{"compound": "monoclinic GaInMg₄P₂N₈", "space_group": "Pm, monoclinic", "method": "DFT (PBEsol)", "shear modulus (Hill average) [GPa]": 79.73, "Young's modulus (Hill average) [GPa]": 204.4, "Poisson's ratio (Hill average)": 0.282, "longitudinal speed of sound in a polycrystal [km/s]": 7.983, "transverse speed of sound in a polycrystal [km/s]": 4.398}